First-principles data

Crystal	Space group	Functional	c33 [GPa]	c44 [GPa]	Poisson's ratio (Voigt–Reuss–Hill average)	Polycrystalline longitudinal sound velocity [km/s]	Polycrystalline transverse sound velocity [km/s]	Debye temperature from elastic constants [K]
Bi2CaMg2	P-3m1	DFT (r2SCAN)	68.28	26.99	0.226	3.635	2.164	229.3